First-principles data

Compound; Symmetry; Functional; Result
Ba2TeCl2; P-3m1; r2SCAN+SOC; "spin splitting of the valence band 0.00 meV; k-linear spin-splitting coefficient of the valence band 0.00 eV Å; CB spin splitting 0.00 meV; k-linear conduction-band spin-splitting coefficient 0.00 eV Å"
Ba4In2Te2Se5; P4/mbm; r2SCAN+SOC; "spin splitting of the valence band 0.00 meV; k-linear spin-splitting coefficient of the valence band 0.00 eV Å; CB spin splitting 0.00 meV; k-linear conduction-band spin-splitting coefficient 0.00 eV Å"
CuCoGeS4; Imma; r2SCAN+SOC; "spin splitting of the valence band 0.00 meV; k-linear spin-splitting coefficient of the valence band 0.00 eV Å; CB spin splitting 0.00 meV; k-linear conduction-band spin-splitting coefficient 0.00 eV Å"
KAlSi3O8; P-1; r2SCAN+SOC; "spin splitting of the valence band 0.00 meV; k-linear spin-splitting coefficient of the valence band 0.00 eV Å; CB spin splitting 0.00 meV; k-linear conduction-band spin-splitting coefficient 0.00 eV Å"
K2NaP (potassium sodium phosphide); P6_3/mmc; r2SCAN+SOC; "spin splitting of the valence band 0.00 meV; k-linear spin-splitting coefficient of the valence band 0.00 eV Å; CB spin splitting 0.00 meV; k-linear conduction-band spin-splitting coefficient 0.00 eV Å"
C13H12N2O; P-1; r2SCAN+SOC; "spin splitting of the valence band 0.00 meV; k-linear spin-splitting coefficient of the valence band 0.00 eV Å; CB spin splitting 0.00 meV; k-linear conduction-band spin-splitting coefficient 0.00 eV Å"
RbSrCdCl5 (rubidium strontium cadmium chloride); C2/c; r2SCAN+SOC; "spin splitting of the valence band 0.00 meV; k-linear spin-splitting coefficient of the valence band 0.00 eV Å; CB spin splitting 0.00 meV; k-linear conduction-band spin-splitting coefficient 0.00 eV Å"
NaCu2AsS4; I-42m; r2SCAN+SOC; "spin splitting of the valence band 10 meV; k-linear spin-splitting coefficient of the valence band 0.16 eV Å; CB spin splitting 0.00 meV"
C2H16N2Na4O16P4Zn; P-1; r2SCAN+SOC; "spin splitting of the valence band 0.00 meV; k-linear spin-splitting coefficient of the valence band 0.00 eV Å; CB spin splitting 0.00 meV; k-linear conduction-band spin-splitting coefficient 0.00 eV Å"
LiAgPa2O6 (lithium silver protactinium oxide); R3; r2SCAN+SOC; "spin splitting of the valence band 87 meV; k-linear spin-splitting coefficient of the valence band 0.34 eV Å; CB spin splitting 5 meV; k-linear conduction-band spin-splitting coefficient 0.10 eV Å"
C4HF3N2O; P21/c; r2SCAN+SOC; "spin splitting of the valence band 0.00 meV; k-linear spin-splitting coefficient of the valence band 0.00 eV Å; CB spin splitting 0.00 meV; k-linear conduction-band spin-splitting coefficient 0.00 eV Å"
CsK2BiCl6 (cesium potassium bismuth chloride); C2/c; r2SCAN+SOC; "spin splitting of the valence band 0.00 meV; k-linear spin-splitting coefficient of the valence band 0.00 eV Å; CB spin splitting 0.00 meV; k-linear conduction-band spin-splitting coefficient 0.00 eV Å"